formula & space group & case & functional & remark & result \\
\hline
Ca$_2$MgPAs & Cmc2$_1$, No. 36 & - & r2SCAN+D3(BJ) & doubtful: it includes the strain energy of another functional's geometry & formation enthalpy -1.3 eV atom⁻¹ \\
Hf$_2$MoSi$_6$ & C222, No. 21 & - & DFT-PBEsol & - & Debye temperature Θ$_D$ from the average sound velocity 546.5 K \\
Ga$_3$Pt$_2$ & P$\bar{3}$m1, No. 164 & - & DFT (r2SCAN) & - & lowest zone-center optical phonon frequency (negative if imaginary) 80.03 1/cm \\
Cd$_3$Al$_3$Bi$_3$SeS$_2$ & Cm, No. 8 & - & DFT (LDA) & - & V/N 28 Å³ per atom \\
LaY2C3O9F3 & Amm2 & - & DFT (r2SCAN) & - & mean electronic dielectric constant ε$_∞$ 3.086; isotropically averaged refractive index n(λ → ∞) 1.757 \\
Sr$_3$Ca$_3$SnS$_8$ & R$\bar{3}$m, No. 166 & -3% axial strain in the [11$\bar{2}$0] direction & hybrid DFT (HSE06) & - & calculated electronic band gap 2.0 eV \\
CoNi$_7$ & Fm$\bar{3}$m, No. 225 & - & DFT (r2SCAN) & - & ρ 9.211 g/cm3; mean nearest-neighbour (NN) spacing 2.465 Å; unit cell dimension a 6.971 Å; Ni-site bond length averaged over the 12 nearest neighbours 2.465 Å \\
MgCdCu & P4/nmm, No. 129 & constrained to the MgAgCu lattice & hybrid DFT (HSE06) & - & calculated electronic band gap 0.0 eV \\
LiPbNO & R3m & - & SevenNet-l3i5 (machine-learned potential) & - & formation enthalpy -0.4 eV atom⁻¹ \\
TiRhAl$_2$ & P$\bar{6}$m2, No. 187 & constrained to the TiAgAl$_2$ lattice & DFT-PBEsol & without LO-TO splitting & highest-frequency Γ mode without LO–TO splitting 284 1/cm \\
HfZr$_2$GeO$_8$ & I$\bar{4}$2m, No. 121 & - & r2SCAN+D3(BJ) & - & V/N 11 Å³ per atom \\
Be$_2$SSe & P$\bar{4}$m2, No. 115 & P = 8 GPa & PBEsol+D3(BJ) & - & calculated smallest valence-to-conduction band gap at the same k-point 3.766 eV \\